Calculated properties

| crystal | space group | system | method | remark | result | experimental value |
|---|---|---|---|---|---|---|
| SrPtCuZn | #160 | neutral native strontium interstitial (Srᵢ), periodic cell with 32 atoms | PBEsol | - | average DOS within approximately ±0.4 eV of the Fermi level 0.397 states/eV per atom | - |
| CoPt₂Ni₂ | #160 | (11-20) face, film thickness 5.3 Å | EAM (force field) | - | surface formation energy 2.28 J/m^2 | - |
| SbSe₂ | #12 | 2D sheet, 2-layer stack | HSE12 | - | theoretical bandgap energy 1.76 eV | - |
| Ni₅SnAs₂ | - | (001) thin film, around 11 Å in thickness, indices relative to the ordered structure's axes, outermost As exchanged for P | r²SCAN | - | average DOS within approximately ±0.2 eV of the Fermi level 0.600 states/eV per atom | - |
| Cd₂Zn₂S₃Se | #160 | (11-20) face, film thickness 4.0 Å | HISS | doubtful: it includes the strain energy of another functional's geometry | surface formation energy 0.34 J/m^2 | - |
| Pb₄Sn₂S₃Se₃ | #25 | - | HSE06 | doubtful: the k-mesh, or the interpolation on it, may be too coarse | theoretical maximum gap around the Fermi energy 0.292 eV; theoretical electronic gap between occupied and empty levels 0.292 eV | - |
| GeBi₄Se₇ | #164 | tellurium-on-selenium substitution (Te_Se) (site 1 of 4), sublattice concentration 1/21 | LAK | doubtful: it includes the strain energy of another functional's geometry | substitution energy 0.66 eV | - |
| LaBiO₂Se | #11 | - | PBEsol | - | E_form -2.08 eV per atom | - |
| Ca₅Pb₃ | #193 | - | PBEsol | - | atomic volume 32.1 A^3/atom | - |
| rocksalt AlN | - | arsenic-on-nitrogen substitution (As_N), sublattice concentration 1/27 | HSE06 | - | theoretical maximum gap around the Fermi energy 4.390 eV; theoretical electronic gap between occupied and empty levels 4.390 eV | undoped AlN (hexagonal): band gap = 6.2 eV (300 K, direct) |
| ordered Hg₀.₅Zn₀.₅O | #122 | (110) face, film thickness 5.3 Å | vdW-DF3-opt1 | - | EA 4.95 eV | - |
| ScZr₂Zn₆ | #191 | (10-10) face, film thickness 6.4 Å | vdW-DF2 | doubtful: it includes the strain energy of another functional's geometry | surface formation energy 1.14 J/m^2 | - |
| SrZnO₂ | #152 | phosphorus-on-oxygen substitution (P_O), sublattice concentration 1/18 | r2SCAN+D3(BJ)-ATM | - | substitution energy 4.91 eV | - |
| CuBO₂ | #122 | (110) face, film thickness 9.1 Å | HSE06 | - | theoretical smallest direct gap 3.295 eV | - |
| ramsdellite TiO2 | Pnma | Ce substituting for Ti, 1 in 8 | HSE06 | - | unit cell dimension a 9.845 Å; length of lattice vector b 3.042 Å; unit-cell parameter c 4.824 Å; average distance from the dopant site to its 6 nearest neighbors 2.213 Å; volumetric strain based on volume per atom 5.962 % | - |
| TaPt | #51 | (001) face, film thickness 10.0 Å | r²SCAN | - | average nearest-neighbor distance 2.748 Å; distance between the top and bottom atomic planes of the slab 7.912 Å; minimum distance between any two atoms 2.722 Å | - |